DFT results

* Ga3B2As4Sb (No. 160): GGA-PBE lowest optical phonon at the zone centre (negative if imaginary) 37.77 cm⁻¹
* CsI (Fm-3m), (001) surface, 15.6 Å film: HSE06+D3(BJ) calculated smallest direct gap 4.821 eV [lab value: CsI (Pm-3m): band gap = 6.0 eV (approximate, undoped)]